First-principles data

compound & symmetry & case & method & remark & result \\
\hline
RuTi & Pm$\bar{3}$m, no. 221 & oxygen trapped by the ruthenium vacancy, O next to 1 Ru and 4 Ti & PBEsol on rescaled r²SCAN geometries & not checked against measurements & binding energy of interstitial O to the vacancy (positive if they attract, without zero-point energy) 2.54 eV; binding energy of interstitial O to the vacancy (positive if they attract, with zero-point energy from r2SCAN) 2.54 eV \\
PtAl$_{2}$ & Fm$\bar{3}$m, no. 225 & oxygen trapped by the platinum vacancy, O next to 3 Al & RPBE on rescaled r²SCAN geometries & not checked against measurements; the lowest interstitial has a host atom off its site, which may take a high barrier to reach; in the undisturbed crystal it would dissolve less, bind to vacancies more strongly and perhaps move faster & binding energy of interstitial O to the vacancy (positive if they attract, without zero-point energy) 1.69 eV; binding energy of interstitial O to the vacancy (positive if they attract, with zero-point energy from r2SCAN) 1.70 eV \\
HfB$_{2}$ & P6/mmm, no. 191 & oxygen trapped by the boron vacancy, O next to 1 B & DFT (r2SCAN) & not checked against measurements & binding energy of interstitial O to the vacancy (positive if they attract, without zero-point energy) 2.92 eV; binding energy of interstitial O to the vacancy (positive if they attract, with zero-point energy) 2.96 eV \\